Calculated properties

titanium disilicide (Cmcm, No. 63), interstitial platinum (Pt$_{\mathrm{i}}$) diffusion, b > c > a / r2SCAN meta-GGA / platinum Bader net charge in the minimum-energy state -3.29 e / Pt magnetic moment in the lowest-energy configuration 0 μ_B / ΔV$_{rel}$ (ground state) 27.5 Å³ / d$_{min}$(Pt-Si) in the lowest-energy configuration 2.25 Å / d$_{min}$(Pt-Ti) in the lowest-energy configuration 2.79 Å
dimolybdenum nitride (I4$_1$/amd, No. 141), platinum at an interstitial site / r2SCAN meta-GGA / q$_{Bader}$(Pt) -0.97 e / atomic magnetic moment of platinum 0 μ_B / trace of the relaxation volume tensor 21.9 Å³ / shortest Pt-Mo interatomic distance 2.37 Å / shortest Pt-N interatomic distance 2.83 Å